At the GGA-PBEsol level, P diffusion along the Σ11 (113)[11̄0] symmetric tilt grain boundary in fcc Cu (remark: the same calculation in r2SCAN missed its lab check) shows a segregation energy, E_seg, with respect to the most stable bulk site in Cu (negative for attraction) of -0.23 eV.